1. trigonal TiTeSe [No. 156]: HSE06 with spin-orbit coupling spin–orbit lowering of the HSE06 gap Eg 0.00 eV
2. Ni5GeSi [P63cm]: r²SCAN ΔEf -0.35 eV atom⁻¹
3. monoclinic BaMg3Ga2 [No. 12]: MS2 magnetic moment 0.00 μ_B/atom
4. tetragonal LiPrTiO4 [No. 129]: r²SCAN (remark: 4f moments left out) magnetic moment 0.00 μ_B/atom
5. AgAuCl4 [C2/c]: HSE theoretical direct gap Eg^dir 1.84 eV
6. monoclinic Pb2UO5 [No. 14]: r2SCAN+rVV10 magnetic moment 0.00 μ_B/atom
7. zinc-blende BePo [F-43m]: derived from a search for surface states (r2SCAN) semi-local surface gap normalised to the bulk value, Eg,surf/Eg,bulk 83 %
8. Ni (nickel), (1 1 1) face, slab: large: r²SCAN COOH adsorption energy (r2SCAN) -1.24 eV, HCOO adsorption energy (r2SCAN) -1.78 eV, r²SCAN relative adsorption energy ΔΔE_ads(COOH − HCOO) 0.53 eV